{"formula": "monoclinic Al4 Be15 O21", "sg": "Cm, monoclinic", "case": "gap: HSE06, wavelength: 150, thickness: 500", "xc": "an independent-particle absorption spectrum (r2SCAN, shifted to HSE06's gap)", "computed absorption onset relative to the band gap [eV]": 0.01, "index of refraction n for 150 nm light": 1.91, "birefringence (λ = 150 nm)": 0.018}
{"formula": "tetragonal Co1 Cr1 Er1 Si2(111) surface", "sg": "P4/nmm, tetragonal", "xc": "DFT (r2SCAN)", "WF [eV]": 4.3}
{"formula": "triclinic O1 Ru1 Zr6", "sg": "P-1, triclinic", "xc": "DFT (r2SCAN)", "heat of formation [eV/atom]": -0.9}
{"formula": "triclinic Bi1 Ge1 S4", "sg": "P-1, triclinic", "xc": "r2SCAN+rVV10", "computed E_g^dir [eV]": 1.93}
{"formula": "monoclinic Ge1 Sn1", "sg": "P2_1/m, monoclinic", "xc": "DFT (r2SCAN)", "shear modulus μ [GPa]": 35, "elastic modulus (E) [GPa]": 85}
{"formula": "rhombohedral Fe3 Ga1 Mg3 Ni2 O11", "sg": "R3m, rhombohedral", "xc": "r2SCAN+U", "shear modulus μ [GPa]": 54, "elastic modulus (E) [GPa]": 139}
{"formula": "monoclinic Bi2 Mg10 Te7(30-2) surface", "sg": "C2, monoclinic", "xc": "r2SCAN+rVV10", "valence band maximum below the vacuum level [eV]": 5.1}
{"formula": "monoclinic N1 Sc4", "sg": "C2/m, monoclinic", "xc": "DFT (r2SCAN)", "remark": "the magnetic order is undecided", "maximum local magnetic moment [Bohr magnetons]": 0.48, "saturation magnetisation μ_0M_s [T]": 0.19, "absolute spin polarisation at the Fermi level [%]": 12, "energy gain of the FM state over the most stable alternative spin configuration [meV per magnetic atom]": 0.0}
{"formula": "Ni3AlSn", "sg": "Cmc21", "xc": "DFT (r2SCAN)", "mass density [g cm⁻³]": 7.99, "E_compound − E_competing phases [meV atom⁻¹]": 27, "cohesive energy [eV/atom]": 4.54, "electronic density of states at the Fermi level N(E_F) [per eV per atom]": 0.43}
{"formula": "Ag2Zn3SiAs4", "sg": "Pmma", "xc": "r2SCAN+rVV10", "heat of formation [eV/atom]": -0.1}
{"formula": "orthorhombic Ag5 Sr1 Ti3", "sg": "Pmma, orthorhombic", "xc": "DFT (r2SCAN)", "mass density [g cm⁻³]": 7.03, "E_compound − E_competing phases [meV atom⁻¹]": 31, "electronic density of states at the Fermi level N(E_F) [per eV per atom]": 0.36}
{"formula": "rhombohedral Ba3 La1 O12 Ti1 V3", "sg": "R-3m, rhombohedral", "xc": "DFT (r2SCAN)", "mass density [g cm⁻³]": 6.39, "E_compound − E_competing phases [meV atom⁻¹]": 27, "cohesive energy [eV/atom]": 6.31, "electronic density of states at the Fermi level N(E_F) [per eV per atom]": 0.13}
{"formula": "tetragonal B2 Ti1 W1", "sg": "I4_1md, tetragonal", "xc": "DFT (r2SCAN)", "heat of formation [eV/atom]": -0.8}
{"formula": "triclinic Cr2 Li2 Se5 Sr1", "sg": "P1, triclinic", "xc": "DFT (r2SCAN)", "mass density [g cm⁻³]": 4.66, "E_compound − E_competing phases [meV atom⁻¹]": 28, "cohesive energy [eV/atom]": 3.80}
{"formula": "AuAsO3", "sg": "Pnna", "xc": "hybrid DFT (HSE06)", "computed band gap [eV]": 1.7}
{"formula": "monoclinic O3 Pd1 Se1", "sg": "P2_1/m, monoclinic", "xc": "r2SCAN+rVV10", "mass density [g cm⁻³]": 5.16, "E_compound − E_competing phases [meV atom⁻¹]": 5, "cohesive energy [eV/atom]": 3.84}